DFT results

| Formula | Symmetry | System | Functional | Remark | Result |
|---|---|---|---|---|---|
| Hf2ZrTiO8 | No. 121 | -2% uniaxial strain along [110] | GGA-PBEsol | - | hole mass (harmonic mean over directions) 1.588 m_e; energy relative to the unstrained cell -0.344 meV/atom; uniaxial stress, positive in tension -0.044 GPa |
| ZrGeSi2O8 | No. 143 | at 8 GPa | GLLB-SC | doubtful | hole mass (harmonic mean over directions) 5.053 m_e |